Calculations on cubic GaW₄Se₈ [F-43m] with GFN1-xTB (tight binding) (remark: without LO-TO splitting) yield a highest Γ-point phonon frequency of 306 1/cm.

Calculations on rhombohedral Zn₃CdMg₂O₆ [R3] (ε_[0001] = +1.2%, uniaxial) with GGA-PBEsol (remark: without LO-TO splitting) yield a highest Γ-point phonon frequency of 573 1/cm.

With GGA-PBEsol, we obtain for trigonal Pb₂ZnNi [P-3m1] (remark: without LO-TO splitting) a highest Γ-point phonon frequency of 202 1/cm.

With MACE-MPA-0 (machine-learned potential), we obtain for cubic AgW [Pm-3m] (under 4 GPa pressure) (remark: without LO-TO splitting) a highest Γ-point phonon frequency of 160 1/cm.

Calculations on tetragonal Mg₂CaLi [P4/mmm] (ε_biax = +1.2% in the (001) plane) with MACE-MPA-0 (machine-learned potential) (remark: without LO-TO splitting) yield a highest Γ-point phonon frequency of 291 1/cm.

Calculations on trigonal In₃Ag₂ [P-3m1] with PBE+D3(BJ) (remark: without LO-TO splitting) yield a highest Γ-point phonon frequency of 136 1/cm.

Calculations on tetragonal Te₃MoO₁₂ [P4/mmm] with PET-OMat-S (machine-learned potential) (remark: without LO-TO splitting) yield a highest Γ-point phonon frequency of 923 1/cm.

With GGA-PBEsol, we obtain for trigonal ZnCdSe₂ [P3m1] (remark: without LO-TO splitting) a highest Γ-point phonon frequency of 209 1/cm.